Simulation summary

CoSi (Pnma), uniaxially strained by +1% along [010], zero transverse strain; PBEsol; lowest optical phonon frequency at Γ (imaginary shown as negative): 144.0 cm^-1
Sn4SSeTe2 (R3m), +1.2% biaxial strain in the (11-20) plane; r2SCAN; lowest optical phonon frequency at Γ (imaginary shown as negative): 26.66 cm^-1
Ag3AuSe2 (R32); PET-OMat-S (machine-learned potential); lowest optical phonon frequency at Γ (imaginary shown as negative): 36.00 cm^-1
Na2HfAs2 (P-3m1); PET-OMat-S (machine-learned potential); lowest optical phonon frequency at Γ (imaginary shown as negative): 83.82 cm^-1